Ga$_{4}$SnTe$_{7}$ (Pmn2$_{1}$); r2SCAN+rVV10; mean atoms-in-molecules (AIM) charge on Ga: 0.67 e; mean atoms-in-molecules (AIM) charge on Sn: 0.68 e; mean atoms-in-molecules (AIM) charge on Te: -0.48 e